First-principles data

Task: estimate the DFT-PBE result for Ti$_{6}$PtPd in P4/mmm, no. 123.
Answer: ΔH$_{f}$ -0.35 eV atom⁻¹

Q: What does MACE-MPA-0 (machine-learned potential) give for Hf$_{2}$Ti$_{3}$O$_{10}$ in C2/m, no. 12?
A: The ΔH$_{f}$ is -3.21 eV atom⁻¹.

Task: estimate the DFT-PBE result for ZrTiGeSi$_{3}$ in C2, no. 5.
Answer: ΔH$_{f}$ -0.49 eV atom⁻¹

Q: What does TPSS give for PbSi$_{3}$C$_{2}$Ge$_{2}$ in P3m1, no. 156 (remark: doubtful: it includes the strain energy of another functional's geometry)?
A: The ΔH$_{f}$ is 0.21 eV atom⁻¹.

Task: estimate the DFT-PBEsol result for a sheet of WMoS3Se.
Answer: ΔH$_{f}$ -0.86 eV atom⁻¹

Q: What does DFT-PBEsol give for Fe$_{2}$Ni in Cmme, no. 67?
A: The ΔH$_{f}$ is 0.02 eV atom⁻¹.

Q: What does PET-MAD-S 1.6 (machine-learned potential) give for WReS$_{2}$Te$_{2}$ in Pm, no. 6 (remark: doubtful: it includes the strain energy of another functional's geometry)?
A: The ΔH$_{f}$ is -0.30 eV atom⁻¹.

Task: estimate the DFT-r2SCAN result for Mg$_{2}$Sb$_{2}$O$_{7}$ in C2/m, no. 12.
Answer: ΔH$_{f}$ -2.04 eV atom⁻¹

Task: estimate the DFT-r2SCAN result for scandium orthoaluminate in I4/mcm, no. 140 (remark: doubtful: it includes the strain energy of another functional's geometry).
Answer: ΔH$_{f}$ -3.44 eV atom⁻¹

Task: estimate the DFT-PBEsol result for Mo6NiTe8 in R-3.
Answer: ΔH$_{f}$ -0.15 eV atom⁻¹

Q: What does DFT-PBEsol give for YInSi$_{2}$O$_{7}$ in C2, no. 5?
A: The ΔH$_{f}$ is -2.84 eV atom⁻¹.

Q: What does rev-vdW-DF2 give for MoTaSe$_{4}$ in P$\bar{6}$m2, no. 187?
A: The ΔH$_{f}$ is -0.73 eV atom⁻¹.